Task: estimate the PET-OMat-S (machine-learned potential) result for tetragonal VMnP (vanadium manganese phosphide) in P4/nmm.
Answer: cell volume per atom 12 Å³/atom

Q: What does GGA-PBEsol give for tellurium on the antimony site (Te_Sb) in monoclinic Ir₂SbAsS₂ in P2₁ (site fraction 1/4)?
A: The lattice constant a is 5.916 Å, the b-axis length is 5.916 Å, the c-axis lattice parameter is 5.922 Å and the per-atom volume change ΔV/V_0 is 0.410 %.

Task: estimate the LDA result for a neutral missing niobium atom (V_Nb) in tetragonal BaSrNb₂O₆ (barium strontium niobium oxide) in P4/mmm (30 atoms per supercell, pure elements as reference) (remark: doubtful: it includes the strain energy of another functional's geometry).
Answer: defect formation enthalpy ΔH_f 3.7 eV

Task: estimate the vdW-DF-C09 result for a neutral missing selenium atom (V_Se) (next to 2 Mo and 1 Ta) in orthorhombic Ta₂WMoSe₈ (tantalum tungsten molybdenum selenide) in Pmm2 (24-atom supercell) (remark: doubtful).
Answer: electronic density of states near the Fermi level (within about 0.4 eV) 0.448 states/eV per atom

Task: estimate the GGA-PBE result for the (100) surface of GeSiN2O in P21 (9.7 Å film).
Answer: valence band maximum below the vacuum level 6.7 eV

Q: What does HSE06@PBE give for a sheet of rhombohedral SnPS₃ in R3̄ (number of layers: 2)?
A: The valence band maximum below the vacuum level is 6.1 eV.

Q: What does GGA-PBEsol give for the orthorhombic Nb-W compound NbW (100) surface in Cmmm (9.6 Å thick)?
A: The electronic density of states near the Fermi level (within about 0.2 eV) is 1.247 states/eV per atom.

Task: estimate the optB86b-vdW result for C15 KBi₂ (remark: doubtful: the k-mesh, or the interpolation on it, may be too coarse).
Answer: electronic density of states near the Fermi level (within about 0.4 eV) 0.279 states/eV per atom